{"compound": "Ir6 La4 O19", "space_group": "I23", "method": "DFT-r2SCAN", "calculated bandgap energy [eV]": 0.0}
{"compound": "C1 Na1 O7 P1 Ti1", "space_group": "P21", "method": "DFT-HSE06", "calculated bandgap energy [eV]": 4.6}
{"compound": "Al1 As3 Ba3", "space_group": "Cmce", "method": "DD-r2SCANH with spin-orbit coupling", "calculated bandgap energy [eV]": 1.5}
{"compound": "Cu10 Ge5 Hg3 S20 Zn2", "space_group": "C2", "method": "DFT-HSE06", "calculated bandgap energy [eV]": 1.3}